IrCo2 in Immm
functional: revPBE
remark: doubtful
density of states within about 0.2 eV of the Fermi level: 1.463 states/eV per atom
mean Fermi velocity: 2.754 10⁵ m/s

ZrHfGe2O8 in I-4m2
functional: DFT-LDA
elastic constant C13: 151.0 GPa
elastic constant C33: 476.0 GPa
elastic constant C44: 91.92 GPa

MgZnO2 in R-3m, (10-10) surface, 5.3 Å film
functional: DFT (PBE)
electron affinity: 3.8 eV

AlGaAsSb (11-20) in R3m, 8.4 Å film
functional: rSCAN
remark: doubtful: it includes the strain energy of another functional's geometry
surface energy: 0.6 J/m2

Hf3ZrTi2N6 (hafnium zirconium titanium nitride) in P-1, neutral missing titanium atom, 24-atom cell
functional: r2SCAN meta-GGA
density of states within about 0.4 eV of the Fermi level: 0.291 states/eV per atom

BN in Fmm2, sheet, 3 layers
functional: DFT-LDA
remark: doubtful: this method may have relaxed the cell to another structure than the given one
cleavage energy: 0.2 J/m2

cubic SnTe
functional: r2SCAN meta-GGA
lattice constant a: 6.370 Å
lab value: a = 6.298 Å (cubic)

GeSiCSn in R3m
functional: DFT (PBEsol)
volume: 18 Å³/atom

FeCoPd in I4mm, (110) surface, 7.8 Å film
functional: DFT (PBEsol)
mean distance to the nearest neighbour: 2.406 Å
distance between the film's outermost nuclei: 5.807 Å
shortest distance between two atoms: 2.277 Å

MgLa6In intermetallic in Cm, (010) facet, 5.6 Å film
functional: DFT (PBE)
surface energy: 0.8 J/m2

CdZnO2 (cadmium zinc oxide) in Cm, (010) facet, 6.8 Å film
functional: r2SCAN meta-GGA
electron affinity: 4.8 eV

AgF2 (silver fluoride) in P2_1/c, two-dimensional crystal, 1 layer
functional: PBE+D3(BJ)
formation energy: -1.0 eV/atom

Ta2NbAl9 intermetallic in C2/m, neutral missing tantalum atom, 24-atom cell, from the pure elements
functional: DFT (PBE)
remark: doubtful: it includes the strain energy of another functional's geometry
formation energy: 1.8 eV

MnRuP2 in Pmn21, (100) surface, 4.4 Å film
functional: DFT (PBEsol)
remark: doubtful
work function: 4.8 eV

ZrO2 (zirconium oxide) in C2/m, (100) facet, 12.6 Å film
functional: DFT-LDA
electron affinity: 3.2 eV
lab value: ZrO2 (phase not stated): electron affinity = 2.5 eV

TaNbN2 (tantalum niobium nitride) in P-6m2, (11-20) facet, 8.9 Å film
functional: r²SCAN+SOC
remark: doubtful: it includes the strain energy of another functional's geometry
surface energy: 2.8 J/m2